| Compound | Space group | System | Functional | Remark | Result |
|---|---|---|---|---|---|
| monoclinic bismuth niobate(111) | C2/c | outermost layer O, subsurface O and BiO₂, from the bulk band edges | HSE06 | - | ionization potential (IP) 8.07 eV |
| bixbyite indium oxide | - | Mg-on-In substitution adjacent to a N-on-O substitution | HSE06 | the host may rearrange around Mg_In–N_O(+4) | transition level (4+/2+) above Ev 1.01 eV; transition level (4+/2+) below Ec 1.60 eV |
| hexagonal Ta₆O₁₃(TeO₃)₂ | P6₃/m | C-on-O substitution, site 12i at 0.06 0.63 0.56 | r²SCAN+rVV10 with HSE06 band edges | further charges may be stable | transition level (4+/2-) above Ev 2.38 eV; transition level (4+/2-) below Ec 1.95 eV |
| triclinic Zr₁₃S₂₄(110) | P1̄ | outermost layer 12 S, subsurface 12 Zr | r2SCAN | - | work function φ 5.27 eV |
| B2 ScCd(100) | - | outermost layer Cd, subsurface Sc | r2SCAN | - | work function φ 4.03 eV |
| AlPS4 | P-42c | Be on Al's site, in the growth that favours it most | r²SCAN+rVV10 with HSE06 band edges | further charges may be stable | charge-state 0 formation energy (EF at the VB maximum) 1.02 eV; charge-state -1 formation energy (EF at the VB maximum) 2.15 eV |
| monoclinic LaV(PO₄)₂(101) | C2 | outermost layer 4 O, subsurface P, from the bulk band edges | r²SCAN+U | - | ionization potential (IP) 5.74 eV |
| monoclinic tellurium dioxide | C2/c | neutral Te vacancy defect, Te-rich | r²SCAN+rVV10 | - | formation energy before relaxation 9.51 eV; Δμ_tot 2 μB |
| orthorhombic BaAu₂P₄ | Fddd | Se-on-P substitution | r²SCAN with HSE06 band edges | further charges may be stable | no. of unpaired electrons for defect charge +1 0.00; no. of unpaired electrons for defect charge 0 1 |
| Mg2WO5 | Cmcm | (010) surface, ending in 2 O over 2 Mg, from the bulk band edges | HSE06 | - | ionization potential (IP) 8.21 eV |
| 2H-MoS2 | P63/mmc | interstitial Al | DD-RSH-CAM | further charges may be stable | triple donor level (3+/2+) above Ev 0.11 eV; triple donor level (3+/2+) below Ec 1.36 eV; double donor level (2+/+) above Ev 0.42 eV; double donor level (2+/+) below Ec 1.06 eV; donor level (+/0) above Ev 1.38 eV; donor level (+/0) below Ec 0.09 eV |
| BeₓZn₁₋ₓSiN₂ (x = 0.5) | Pna2₁ | statistically disordered mixed crystal | HSE06 | - | conduction band edge near k = (0, 0, 0.34) relative to the VBM 6.44 eV; conduction band edge near k = (0, 0.35, 0) relative to the VBM 6.53 eV |
| orthorhombic lead zirconate | - | Zr vacancy defect, in the growth that favours it most | r²SCAN with HSE06 band edges | further charges may be stable; The perfect crystal gains by a distortion that a defect or a carrier set off in another calculation, so it is probably unstable at 0 K, and these numbers are for the undistorted form | ΔHf (EF = E_VBM + Eg/2) 0.30 eV |
| orthorhombic NbPd₂ | Immm | Si at infinite dilution | r2SCAN | it replaces Pd; with a chemical potential of -0.63 eV for the replaced atom | enthalpy of solution from the pure element -0.63 eV |
| tetragonal Mg₄VO₅(001) | I4/m | outermost layer Mg₄VO₅, subsurface Mg₄VO₅ | r²SCAN+U | - | γ_surf 1.15 J m-2 |
| orthorhombic C₆H₂Cl₄InN₂S₄(110) | Cmcm | outermost layer Cl (out of N₂H₂Cl), subsurface 2 Cl (out of S₂Cl₂), In, 2 S (out of S₂Cl₂), N₂H₂ (out of N₂H₂Cl) and C₄Cl, from the bulk band edges | HSE06 | - | E_vac − E_CBM 6.08 eV |